| compound | space group | system | functional | remark | result |
|---|---|---|---|---|---|
| CaPd₂As₂ | P4/mmm | - | LAK | - | mean density of states in a window of roughly ±0.4 eV centred on EF 0.366 states/eV per atom |
| L10 TiAl | - | B substituting for Al (B_Al), doped with 6.25% boron | PBE | - | mean density of states in a window of roughly ±0.4 eV centred on EF 0.837 states/eV per atom |
| LaPd₂As₂ | I4/mmm | Cu substituting for Pd (Cu_Pd), 1 out of 10 | PBEsol | - | mean density of states in a window of roughly ±0.4 eV centred on EF 0.349 states/eV per atom |
| CuAl2-type AgIn₂ | - | - | PBE | - | mean density of states in a window of roughly ±0.4 eV centred on EF 0.420 states/eV per atom |
| TiTa₃NbC₅ | R3m | - | PBEsol | - | mean density of states in a window of roughly ±0.4 eV centred on EF 0.312 states/eV per atom |
| Ge₅Si₂C | P3m1 | biaxially strained by -0.5% in the ordered crystal's own (0001) plane | GFN1-xTB (tight binding) | - | mean density of states in a window of roughly ±0.4 eV centred on EF 0.152 states/eV per atom |
| AlVC2 | P3m1 | Ti substituting for V (5-fold site), under +2% of biaxial strain in the (0001) plane (on the ordered crystal's own axes), 1 in 8 | PBE | - | mean density of states in a window of roughly ±0.4 eV centred on EF 0.308 states/eV per atom |
| TaNbN2 | P-6m2 | - | PBE | - | mean density of states in a window of roughly ±0.4 eV centred on EF 0.087 states/eV per atom |
| α-Zr (112̄0) surface | - | film thickness 6.4 Å | r2SCAN+rVV10 | doubtful: the cell's symmetry or starting geometry may have kept it from a lower structure | mean density of states in a window of roughly ±0.4 eV centred on EF 1.331 states/eV per atom |
| Ni₂AuCuSn₄ | P2/m | - | PBEsol | - | mean density of states in a window of roughly ±0.4 eV centred on EF 0.425 states/eV per atom |
| PdPtCo2O4 | P2/m | - | PBEsol | - | mean density of states in a window of roughly ±0.4 eV centred on EF 0.310 states/eV per atom |
| Ti3IrSi4 | Pm | - | r2SCAN | - | mean density of states in a window of roughly ±0.4 eV centred on EF 0.513 states/eV per atom |
| WGeSi | I4mm | neutral Ge-on-W antisite defect (Ge_W), 27-atom supercell | WC | doubtful: the average over energy may be far from the value at the Fermi level itself, and can even change the other way | mean density of states in a window of roughly ±0.4 eV centred on EF 0.246 states/eV per atom |
| FeSe | - | As substituting for Se (As_Se) in a sheet, doped with 5.56% arsenic | r2SCAN | doubtful | mean density of states in a window of roughly ±0.4 eV centred on EF 0.738 states/eV per atom |
| Pt₃PdSi₄ | Pm | - | r2SCAN+SOC | - | mean density of states in a window of roughly ±0.4 eV centred on EF 0.255 states/eV per atom |
| ordered SnWS₂Te₁.₅Se₀.₅ | P3m1 | - | rVV10 | - | mean density of states in a window of roughly ±0.4 eV centred on EF 0.369 states/eV per atom |
| RhAsI | - | nanosheet | PBEsol | doubtful | mean density of states in a window of roughly ±0.4 eV centred on EF 0.580 states/eV per atom |
| HfWVIrO₈ | Pmmm | - | LDA | - | mean density of states in a window of roughly ±0.4 eV centred on EF 0.477 states/eV per atom; electron spin polarization in an energy window around EF 30.57 %; largest atomic spin magnetic moment 1.306 μ_B |
| CuSe₂ | Pa3̄ | S substituting for Se (S_Se), doped with 12.5% sulfur | PBEsol | - | mean density of states in a window of roughly ±0.4 eV centred on EF 0.561 states/eV per atom |
| hcp Ir | - | - | PW91 | - | mean density of states in a window of roughly ±0.4 eV centred on EF 1.253 states/eV per atom |
| Ta₂Si | I4/mcm | neutral H in an interstitial position (Hᵢ), 24-atom supercell | PBE | - | mean density of states in a window of roughly ±0.4 eV centred on EF 0.551 states/eV per atom |
| LaVGe₃ | P6₃/mmc | K substituting for La (K_La), 1 out of 6 | LAK | - | mean density of states in a window of roughly ±0.4 eV centred on EF 0.403 states/eV per atom |
| FePd4 | R-3m | Cr substituting for Fe, 25% Cr | r2SCAN | - | mean density of states in a window of roughly ±0.4 eV centred on EF 1.020 states/eV per atom; electron spin polarization in an energy window around EF -25.96 %; total spin moment per cell 17.45 μ_B; largest atomic spin magnetic moment 3.348 μ_B |
| HfSnSe₄ | I4₁/a | - | PBE | doubtful | mean density of states in a window of roughly ±0.4 eV centred on EF 0.266 states/eV per atom |